Simulation summary

Calculations on the reaction CH3CH(CH3)OH* → CH3C(CH3)OH* + H* on Ru(0001) precovered with 1.3 dmbd per nm² (1.59 nm² cell, dmbd: 2,3-dimethylbutadiene) with optB88-vdW//rev-vdW-DF2 (remark: the same calculation in rev-vdW-DF2 missed its lab check on clean surfaces' barriers) yield an activation barrier relative to the adsorbed reactant of 0.79 eV.
Calculations on the surface reaction SiF(CH3)2_ads → Si(CH3)2_ads + F_ads on single-crystal Pt(111) with optB88-vdW//rev-vdW-DF2 (remark: the same calculation in rev-vdW-DF2 missed its lab check) yield an activation barrier relative to the adsorbed reactant of 1.61 eV.